Simulation summary

Sn3S5Se (P31m), -0.75% biaxial strain parallel to (0001) by rVV10 -> atomic volume 24.0 Å^3/atom